Computed values

Crystal  Space group  Case  Method  Remark  Result
thermal ALD of CuAl2 on Al-terminated θ-CuAl2(001) from [CuI]3, then AlI3, then H2  -  doses: 10 Pa for 2 s then 100 Pa for 10 s then 100 Pa for 10 s, with 5 s purges  a mean-field microkinetic model on r2SCAN+rVV10//rev-vdW-DF2 (worse than guessing on published processes)  this model missed its lab check; growth from the precursor alone may be false; saturation is unsure, as dense layers rebuild the surface; no growth of CuAl2; that may be false, as this functional puts deposition too far uphill  net Al atom uptake per ALD cycle at 100 °C 0.00 atoms/nm²; net Cu atom uptake per ALD cycle at 100 °C 0.00 atoms/nm²; net Al atom uptake per ALD cycle at 200 °C 0.00 atoms/nm²; net Cu atom uptake per ALD cycle at 200 °C 0.12 atoms/nm²
SiH3N(CH3)2 adsorbed on Ni/Si-terminated NiSi(111) precovered with 2.6 Si per nm²  -  1.16 nm² cell  rev-vdW-DF2  -  nearest surface Si distance from adsorbate N 2.03 Å; d_C–N of the adsorbed species 1.50 Å; d_N–Si of the adsorbed species 1.84 Å; longest Si-H bond length in the adsorbate 1.50 Å
hydroxylated α-cristobalite SiO2(101) with 4.9 single silanols per nm²  -  reaction O-Sn(NMe2)3* + H2O + H2O → O-Sn(NMe2)2(OH)* + HNMe2 + H2O (co-reactant's ligand exchange; following O-H* + Sn(NMe2)4 → O-Sn(NMe2)3* + HNMe2; the grafted Sn is bonded to one O of the surface), 1.63 nm² supercell  transition-state theory on HSE06-D3(BJ)//r2SCAN+rVV10  r2SCAN+rVV10 missed its lab check on barriers; the products lie above the transition state  log10 k (s⁻¹) for barrier crossing from the adsorbed state, 100 °C 8.9; log10 k (s⁻¹) for barrier crossing from the adsorbed state, 200 °C 9.4; log10 k (s⁻¹) for barrier crossing from the adsorbed state, 300 °C 9.8; log10 k (s⁻¹) for barrier crossing from the adsorbed state, 400 °C 10.1
gas-phase dissociative electron attachment e⁻ + GaMe2(CH2SiMe3) → GaMe2⁻ + CH2SiMe3  -  -  ωB97M-V//ωB97X-D3(BJ)  not checked against measurements  thermodynamic threshold energy at 0 K 2.33 eV
aqueous Si-H hydrolysis of the SiGe model cluster SiH2(GeH3)-H by H2O  -  model with 3 extra explicit waters, reacting directly in pure water without forming an adduct  B3LYP-D4/C-PCM  this method missed its lab check  Gibbs free energy increase at 25 °C between the two points that define the ωB97M-V barrier 143.8 kJ mol⁻¹
bare (111)-oriented rhodium surface  -  N atom (bonded to 3 H, and to Rh of the surface) of intact adsorbed NH3, adsorbate coverage of 1.01 per nm²  r2SCAN ΔSCF on r2SCAN+rVV10 geometries  -  BE(N 1s) relative to the Fermi edge with single-line experimental calibration 400.04 eV
dissociation of adsorbed CH3C(CH2)C(CH2)CH2 into adsorbed CH3C(CH)C(CH2)CH2 and H on Ru(10-15)  -  -  harmonic transition-state theory on rev-vdW-DF2  this method missed its lab check on barriers  log10(k_f/s⁻¹) at 200 °C 7.7; log10(k_f/s⁻¹) at 300 °C 8.7; log10(k_f/s⁻¹) at 400 °C 9.3; log10 of the reverse reaction rate per site in s⁻¹ at unit coverages and 300 °C 6.1
Al7InN8  Cm  point defect Ti(Al), alloy with ordered site occupancy, 4b crystallographic site with 4 adjacent nitrogen atoms, 1.90 Å away on average  HSE  this method missed its lab check on levels  zero-phonon transition energy for hole capture by the q = 0 defect 3.28 eV; lattice relaxation energy for hole capture by the 0 charge state 0.81 eV; mean energy of the phonons coupled to hole capture by a centre of charge 0 84 meV; HR factor S, lower limit (h⁺ capture, charge state 0) 9.6; classical activation barrier to radiationless hole capture at a centre of charge 0 1.89 eV; emission peak energy for radiative hole capture in charge state 0 2.47 eV
O(2×1)/Mo(110) with threefold-hollow adsorption at θ_O = 0.5  -  surface Mo atom (bonded to O and 10 Mo, and to C of the adsorbate; 1.0 Å below the adsorbate-free surface's top heavy atom) beside intact adsorbed W(CO)6, adsorbate coverage of 0.89 per nm²  r2SCAN ΔSCF on r2SCAN+rVV10 geometries  its lab check passed, but had no case like this; at best metastable, as a reacted form is lower  BE(Mo 3d5/2) relative to the Fermi edge with single-line experimental calibration 227.98 eV; Mo 3d5/2 binding energy shift relative to the substrate peak 0.09 eV; initial-state part of BE(Mo 3d5/2) − BE(substrate Mo 3d5/2) 0.17 eV; Mo 3d5/2 core-level shift from the substrate line (final-state part only) -0.08 eV
pristine NiAl(110)  -  O atom (bonded to C) of intact adsorbed CO, adsorbate coverage of 1.08 per nm²  PBEsol ΔSCF on r2SCAN+rVV10 geometries  not checked against measurements  chemical shift of the oxygen 1s binding energy relative to oxygen bonded to carbon in CO vapour, corrected by adding the work function of the adsorbate-free surface -5.49 eV
a-InGaZnO (In:Ga:Zn = 2:1:1)  -  O atom (bonded to 3 In and 1 Zn; 2.64 Å from the defect) at interstitial H (charge -1; as H on metal; nearest metals In at 1.8 Å, Ga at 2.4 Å, In at 2.6 Å, In at 3.2 Å and Zn at 3.4 Å)  r²SCAN  such values missed their lab check; a learned potential made the glass; usually not the lowest form at this charge; includes a lasting rearrangement of the glass  ¹⁷O NMR quadrupolar coupling parameter C_Q -2.25 MHz; η_Q 0.12
Gd-substituted polar orthorhombic HfO2 with Gd on 6.25% of cation sites and 1.56% of the O sites vacant to compensate it  -  zero external stress, random alloy modelled by one Hf30Gd2O63 SQS  LDA  not checked against measurements  K_VRH 227 GPa; arithmetic mean of the Voigt and Reuss shear moduli 109 GPa